Calculated properties

MoMnAs (space group P4/nmm, no. 129), -3% [100] uniaxial strain by PBEsol -> net magnetic moment μ 0.00 μB/atom
MnAu3Mg (space group P21/m, no. 11), in the MnAu3Al lattice by PBEsol -> net magnetic moment μ 0.77 μB/atom
MnFe2Al4 (space group R-3m, no. 166) by revTPSS (remark: not the ground state) -> net magnetic moment μ 0.76 μB/atom
IrCo3Ni (space group Imm2, no. 44), (010) in-plane biaxial strain of +2%, no out-of-plane cell relaxation by HSE06 -> net magnetic moment μ 0.00 μB/atom
Fe4PdPtB4 (space group P4/m, no. 83), AFM, alternating (001) planes by r²SCAN-L -> net magnetic moment μ 0.00 μB/atom
CrIr3 (space group Pm-3m), +0.75% uniaxial strain along [111] by r²SCAN -> net magnetic moment μ 0.33 μB/atom
Nb2MnFeIr2Al2 (space group P-4m2, no. 115), biaxial ε_∥ = -0.75%, (001) plane by PBEsol+SOC -> net magnetic moment μ 0.11 μB/atom
HTT La2NiO4, under +5.4% shear between [100] and [001] by BEEF-vdW (remark: not the ground state) -> net magnetic moment μ 0.18 μB/atom
URuGa5 (space group P4/mmm, no. 123) by PBEsol (remark: not the ground state) -> net magnetic moment μ 0.22 μB/atom
Cr2Pd3Pt5 (space group Pm, no. 6), ferromagnetic by PBEsol+SOC -> net magnetic moment μ 0.27 μB/atom
MnCo4Pt (space group P2/m), +3% uniaxial strain along [100] by PBEsol -> net magnetic moment μ 1.65 μB/atom
Fe2CoMn3 (space group P2/m, no. 10), at 8 gigapascals by HSE12s -> net magnetic moment μ 0.00 μB/atom
Sc2CoGa (space group P4/mmm, no. 123) by MS-B86bl -> net magnetic moment μ 0.19 μB/atom
TiTaCr2C4 (space group R-3m, no. 166), in the ZrTaCr2C4 lattice by PBEsol (remark: doubtful) -> net magnetic moment μ 0.42 μB/atom
Fe5Pt4Ni (space group P4/mmm, no. 123), +1.5% [001] uniaxial strain by HSE12s -> net magnetic moment μ 1.89 μB/atom
CmPt2 (space group Fd-3m, no. 227), +1% [111] uniaxial strain by HSE06 -> net magnetic moment μ 2.37 μB/atom
FePtPdNi (space group P2/m, no. 10) by PBEsol -> net magnetic moment μ 1.08 μB/atom
Fe5Co2Ni (space group I4/mmm, no. 139), biaxial ε_∥ = -1%, (001) plane by r²SCAN -> net magnetic moment μ 2.35 μB/atom
MnC18N5H16O4 (space group P-1, no. 2), +1.5% [001] uniaxial strain by LDA+U -> net magnetic moment μ 0.09 μB/atom
LiZrCoPb (space group P4222) by HSE06 -> net magnetic moment μ 0.36 μB/atom
Fe2B (space group I4/mcm) by r²SCAN+rVV10 -> net magnetic moment μ 1.53 μB/atom; vs measured: saturation moment per atom = 1.28 μB (Al2Cu type, bulk magnetic measurements)
EuCu (space group P63/mmc, no. 194) by PBEsol -> net magnetic moment μ 3.64 μB/atom
MnPd8 (space group I4/mmm, no. 139), AFM, alternating (101) planes by HSE12s -> net magnetic moment μ 0.27 μB/atom
Ba2FeGaO5 (space group Ima2, no. 46) by r²SCAN -> net magnetic moment μ 0.00 μB/atom